DFT results

Compound; Symmetry; Functional; Remark; E_mix (ref. TaNb5N6 and TaV5N6, both P-62m) [meV per atom]
TaNb4VN6; Amm2, orthorhombic; r2SCAN+rVV10; doubtful: it includes the strain energy of another functional's geometry; 23.51